AgZn2InTe4 (space group I-4), temperature: 300, carriers: electrons, doping: 19 by DFT-r2SCAN → ratio of the best axis's peak power factor with electrons at 300 K by AMSET to the worst axis's at that doping 1.1, peak figure of merit with electrons at 300 K for an assumed lattice 0.18, electrons' deformation potential 5.4 eV, electronic permittivity, as AMSET was given it 8.8, static permittivity, as AMSET was given it 11.5, polar phonon's effective energy 22 meV
MgSn2O5 (space group Cmcm), temperature: 300, carriers: electrons, doping: 19 by DFT-r2SCAN → ratio of the best axis's peak power factor with electrons at 300 K by AMSET to the worst axis's at that doping 1.0, peak figure of merit with electrons at 300 K for an assumed lattice 0.09, electrons' deformation potential 6.2 eV, electronic permittivity, as AMSET was given it 3.5, static permittivity, as AMSET was given it 9.3, polar phonon's effective energy 66 meV